{"formula": "SnZnRhNi", "sg": "No. 216", "xc": "DFT (r2SCAN)", "volume [Å³ per atom]": 14.3}
{"formula": "YNaAt4", "sg": "No. 10", "xc": "r2SCAN+rVV10", "energy above hull [meV/atom]": 12, "density [g/cm³]": 6.30, "formation energy with spin-orbit coupling [eV/atom]": -1.159}
{"formula": "Bi4La2O9", "sg": "No. 165", "xc": "DFT (r2SCAN)", "electron mass (in the ab plane) [m_e]": 1.2, "electron mass (along c) [m_e]": 0.70}
{"formula": "Mg5B3O9F", "sg": "No. 62", "xc": "DFT (r2SCAN)", "electron density of states mass [m_e]": 0.48, "effective density of conduction states at 300 K [per cm³]": 8.3e+18, "distance to the next conduction band [eV]": 0.68, "hole mass [m_e]": 5.1, "hole density of states mass [m_e]": 7.2, "effective density of valence states at 300 K [per cm³]": 4.9e+20}
{"formula": "RhK2F6", "sg": "No. 164", "xc": "DFT (r2SCAN)", "field gradient Vzz (K) [×10²¹ V/m²]": 0.072, "field gradient's asymmetry (K)": 0.00, "quadrupole coupling size (K) [MHz]": 0.105, "highest NQR line (K) [MHz]": 0.052, "field gradient Vzz (Rh) [×10²¹ V/m²]": 22.4, "field gradient's asymmetry (Rh)": 0.00}
{"formula": "Pd4RhV5", "sg": "No. 123", "xc": "DFT (r2SCAN)", "mean Bader basin volume (V) [Å³]": 10.7, "mean Bader basin volume (Rh) [Å³]": 17.1, "mean Bader basin volume (Pd) [Å³]": 17.6}
{"formula": "Al2ZnNb", "sg": "No. 123", "xc": "DFT (r2SCAN)", "plasma frequency [eV]": 5.76, "rms Fermi velocity [×10⁵ m/s]": 7.36, "resistivity times mean free path [×10⁻¹⁶ Ω m²]": 11.6, "lowest plasma frequency [eV]": 5.60, "highest plasma frequency [eV]": 6.08, "resistivity times mean free path along best axis [×10⁻¹⁶ Ω m²]": 11.5}
{"formula": "Cr3MnNa3S8", "sg": "No. 166", "xc": "DFT (r2SCAN)", "effective density of valence states at 300 K [per cm³]": 5.5e+20, "distance to the next valence band of its spin [eV]": 0.00, "distance to the valence top of the other spin [eV]": 0.09}
{"formula": "SnZn2Sr2", "sg": "No. 12", "xc": "DFT (r2SCAN)", "elastic constant (C46) [GPa]": 2.2}
{"formula": "SnCoYLa2", "sg": "No. 123", "xc": "DFT (r2SCAN)", "states at the Fermi level [per eV per atom]": 0.51}
{"formula": "GaZnAuMg", "sg": "No. 160", "xc": "DFT (r2SCAN)", "interband ε2 (3 eV)": 14, "interband ε2 (5 eV)": 3.5}
{"formula": "PuTl6O12", "sg": "No. 148", "xc": "DFT (r2SCAN)", "magnetisation [T]": 0.051, "spin polarisation at Fermi level [%]": 5}
{"formula": "Rh3Zn2Al", "sg": "Cmmm", "xc": "DFT (r2SCAN)", "mean Bader charge (Rh) [e]": -0.99, "mean Bader charge (Zn) [e]": 0.46, "mean Bader charge (Al) [e]": 2.06}
{"formula": "NpIn3La2Te6", "sg": "No. 12", "xc": "r2SCAN+rVV10", "largest spin moment within a sphere [μB]": 3.83}
{"formula": "GaNa2As2", "sg": "No. 12", "xc": "DFT (r2SCAN)", "resistivity times mean free path along worst axis [×10⁻¹⁶ Ω m²]": 444}
{"formula": "LaCo3Ni2", "sg": "P6/mmm", "xc": "DFT (r2SCAN)", "interband ε2 (0.5 eV)": 60, "interband ε2 (0.75 eV)": 44, "interband ε2 (1 eV)": 39, "interband ε2 (1.25 eV)": 31, "interband ε2 (1.5 eV)": 30, "interband ε2 (2 eV)": 22}